Calculated properties

- FeRu3 in Pmm2: MS-PBEl cell volume per atom 12.7 Å³/atom